Calculated properties

Sc4MgB4ON2 (P-3m1)
functional: phonons alone in r2SCAN, at 300 K
electron mean free path λ at 300 K (r2SCAN, with any SOC correction): 11.7 nm
r2SCAN electron-phonon resistivity at 300 K, SOC-corrected where applicable: 21.39 μΩ cm

Zr3N2 (R-3c)
functional: phonons alone in r2SCAN, at 300 K
electron mean free path λ at 300 K (r2SCAN, with any SOC correction): 5.1 nm
r2SCAN electron-phonon resistivity at 300 K, SOC-corrected where applicable: 44.72 μΩ cm

Sc4Te4Se (No. 12)
functional: the Boltzmann equation for a metal (on r2SCAN's electron-phonon coupling, with PBEsol's spin-orbit correction)
electron mean free path λ at 300 K (r2SCAN, with any SOC correction): 4.3 nm
r2SCAN electron-phonon resistivity at 300 K, SOC-corrected where applicable: 67.32 μΩ cm
300 K resistivity of 8-nm-wide square nanowires from r2SCAN, corrected for spin-orbit interaction where applicable: 75.9 μΩ cm
r2SCAN Drude scattering time τ of electrons at 300 K, including any SOC correction: 9.6 fs
resistivity anisotropy ρ_max/ρ_min (r2SCAN, with any spin-orbit correction): 1.96
lowest principal value of ρ_e-ph at 300 K from r2SCAN with any correction for spin-orbit interaction: 54.66 μΩ cm

Ni2GaAl2 (No. 164)
functional: phonons alone in r2SCAN, at 300 K
electron mean free path λ at 300 K (r2SCAN, with any SOC correction): 26.6 nm
phonon-limited electrical resistivity at 300 K: 5.76 μΩ cm

Sc3Sb2Te (No. 71)
functional: the Boltzmann equation for a metal (on r2SCAN's electron-phonon coupling, with PBEsol's spin-orbit correction)
electron mean free path λ at 300 K (r2SCAN, with any SOC correction): 10.6 nm
phonon-limited electrical resistivity at 300 K: 21.04 μΩ cm
300 K resistivity of 8-nm-wide square nanowires from r2SCAN, corrected for spin-orbit interaction where applicable: 34.4 μΩ cm
r2SCAN Drude scattering time τ of electrons at 300 K, including any SOC correction: 17.3 fs
resistivity anisotropy ρ_max/ρ_min (r2SCAN, with any spin-orbit correction): 1.06
lowest principal value of ρ_e-ph at 300 K from r2SCAN with any correction for spin-orbit interaction: 20.30 μΩ cm

YThAs2 (No. 141)
functional: the Boltzmann equation for a metal (on r2SCAN's electron-phonon coupling, with PBEsol's spin-orbit correction)
electron mean free path λ at 300 K (r2SCAN, with any SOC correction): 10.7 nm
r2SCAN electron-phonon resistivity at 300 K, SOC-corrected where applicable: 16.66 μΩ cm
300 K resistivity of 8-nm-wide square nanowires from r2SCAN, corrected for spin-orbit interaction where applicable: 30.1 μΩ cm
Drude scattering time τ at 300 K: 14.1 fs
resistivity anisotropy ρ_max/ρ_min (r2SCAN, with any spin-orbit correction): 1.01
lowest principal value of ρ_e-ph at 300 K from r2SCAN with any correction for spin-orbit interaction: 16.56 μΩ cm

Sc5Si2S3 (Cmmm)
functional: phonons alone in r2SCAN, at 300 K
electron mean free path λ at 300 K (r2SCAN, with any SOC correction): 6.8 nm
phonon-limited electrical resistivity at 300 K: 32.90 μΩ cm

Sc2BiTe (No. 57)
functional: the Boltzmann equation for a metal (on r2SCAN's electron-phonon coupling, with PBEsol's spin-orbit correction)
electron mean free path λ at 300 K (r2SCAN, with any SOC correction): 8.1 nm
r2SCAN electron-phonon resistivity at 300 K, SOC-corrected where applicable: 30.81 μΩ cm
300 K resistivity of 8-nm-wide square nanowires from r2SCAN, corrected for spin-orbit interaction where applicable: 38.7 μΩ cm
r2SCAN Drude scattering time τ of electrons at 300 K, including any SOC correction: 18.3 fs
resistivity anisotropy ρ_max/ρ_min (r2SCAN, with any spin-orbit correction): 1.79
lowest principal value of ρ_e-ph at 300 K from r2SCAN with any correction for spin-orbit interaction: 22.31 μΩ cm

L10 PtHg
functional: the Boltzmann equation for a metal (on r2SCAN's electron-phonon coupling, with PBEsol's spin-orbit correction)
electron mean free path λ at 300 K (r2SCAN, with any SOC correction): 24.8 nm
r2SCAN electron-phonon resistivity at 300 K, SOC-corrected where applicable: 5.29 μΩ cm
300 K resistivity of 8-nm-wide square nanowires from r2SCAN, corrected for spin-orbit interaction where applicable: 15.9 μΩ cm
r2SCAN Drude scattering time τ of electrons at 300 K, including any SOC correction: 21.1 fs
ratio of the largest to the smallest principal resistivity: 2.07
electrical resistivity due to phonon scattering at 300 K along the least resistive direction: 3.46 μΩ cm

ScZr4C4O (No. 160)
functional: phonons alone in r2SCAN, at 300 K
electron mean free path λ at 300 K (r2SCAN, with any SOC correction): 8.8 nm
phonon-limited electrical resistivity at 300 K: 36.00 μΩ cm

Sc2TcCu (No. 123)
functional: phonons alone in r2SCAN, at 300 K
electron mean free path λ at 300 K (r2SCAN, with any SOC correction): 7.3 nm
r2SCAN electron-phonon resistivity at 300 K, SOC-corrected where applicable: 17.69 μΩ cm

Hf5Zr2N2 (C2/m)
functional: the Boltzmann equation for a metal (on r2SCAN's electron-phonon coupling, with PBEsol's spin-orbit correction)
electron mean free path λ at 300 K (r2SCAN, with any SOC correction): 1.5 nm
r2SCAN electron-phonon resistivity at 300 K, SOC-corrected where applicable: 153.18 μΩ cm
300 K resistivity of 8-nm-wide square nanowires from r2SCAN, corrected for spin-orbit interaction where applicable: 145.8 μΩ cm
r2SCAN Drude scattering time τ of electrons at 300 K, including any SOC correction: 5.7 fs
resistivity anisotropy ρ_max/ρ_min (r2SCAN, with any spin-orbit correction): 1.55
lowest principal value of ρ_e-ph at 300 K from r2SCAN with any correction for spin-orbit interaction: 126.86 μΩ cm

Y2NiS (Cmcm)
functional: phonons alone in r2SCAN, at 300 K
electron mean free path λ at 300 K (r2SCAN, with any SOC correction): 3.8 nm
phonon-limited electrical resistivity at 300 K: 58.31 μΩ cm

W2RhPt3 (No. 8)
functional: the Boltzmann equation for a metal (on r2SCAN's electron-phonon coupling, with PBEsol's spin-orbit correction)
electron mean free path λ at 300 K (r2SCAN, with any SOC correction): 6.9 nm
r2SCAN electron-phonon resistivity at 300 K, SOC-corrected where applicable: 16.22 μΩ cm
300 K nanowire resistivity for a square cross section 8 nm on a side: 11.2 μΩ cm
r2SCAN Drude scattering time τ of electrons at 300 K, including any SOC correction: 9.6 fs
resistivity anisotropy ρ_max/ρ_min (r2SCAN, with any spin-orbit correction): 5.63
lowest principal value of ρ_e-ph at 300 K from r2SCAN with any correction for spin-orbit interaction: 8.14 μΩ cm

ScBeSi (No. 129)
functional: phonons alone in r2SCAN, at 300 K
electron mean free path λ at 300 K (r2SCAN, with any SOC correction): 4.3 nm
phonon-limited electrical resistivity at 300 K: 32.49 μΩ cm

CuGeAsTe (R3m)
functional: the Boltzmann equation for a metal (on r2SCAN's electron-phonon coupling, with PBEsol's spin-orbit correction)
electron mean free path λ at 300 K (r2SCAN, with any SOC correction): 8.4 nm
r2SCAN electron-phonon resistivity at 300 K, SOC-corrected where applicable: 55.04 μΩ cm
300 K resistivity of 8-nm-wide square nanowires from r2SCAN, corrected for spin-orbit interaction where applicable: 94.0 μΩ cm
Drude scattering time τ at 300 K: 15.4 fs
resistivity anisotropy ρ_max/ρ_min (r2SCAN, with any spin-orbit correction): 1.49
lowest principal value of ρ_e-ph at 300 K from r2SCAN with any correction for spin-orbit interaction: 48.97 μΩ cm

Cs2Cl (No. 129)
functional: phonons alone in r2SCAN, at 300 K
electron mean free path λ at 300 K (r2SCAN, with any SOC correction): 31.4 nm
r2SCAN electron-phonon resistivity at 300 K, SOC-corrected where applicable: 19.47 μΩ cm

Ti3BeB5 (No. 51)
functional: phonons alone in r2SCAN, at 300 K
electron mean free path λ at 300 K (r2SCAN, with any SOC correction): 17.1 nm
phonon-limited electrical resistivity at 300 K: 8.62 μΩ cm

Nb3P (No. 82)
functional: phonons alone in r2SCAN, at 300 K
electron mean free path λ at 300 K (r2SCAN, with any SOC correction): 1.3 nm
phonon-limited electrical resistivity at 300 K: 260.82 μΩ cm

Na2Ca2N (P-3m1)
functional: phonons alone in r2SCAN, at 300 K
electron mean free path λ at 300 K (r2SCAN, with any SOC correction): 37.2 nm
r2SCAN electron-phonon resistivity at 300 K, SOC-corrected where applicable: 6.04 μΩ cm

Hf2ZrN (No. 65)
functional: the Boltzmann equation for a metal (on r2SCAN's electron-phonon coupling, with PBEsol's spin-orbit correction)
electron mean free path λ at 300 K (r2SCAN, with any SOC correction): 7.8 nm
r2SCAN electron-phonon resistivity at 300 K, SOC-corrected where applicable: 25.89 μΩ cm
300 K resistivity of 8-nm-wide square nanowires from r2SCAN, corrected for spin-orbit interaction where applicable: 38.1 μΩ cm
r2SCAN Drude scattering time τ of electrons at 300 K, including any SOC correction: 14.1 fs
ratio of the largest to the smallest principal resistivity: 1.66
electrical resistivity due to phonon scattering at 300 K along the least resistive direction: 21.91 μΩ cm

Pd3S8 (No. 148)
functional: phonons alone in r2SCAN, at 300 K
electron mean free path λ at 300 K (r2SCAN, with any SOC correction): 4.9 nm
r2SCAN electron-phonon resistivity at 300 K, SOC-corrected where applicable: 42.71 μΩ cm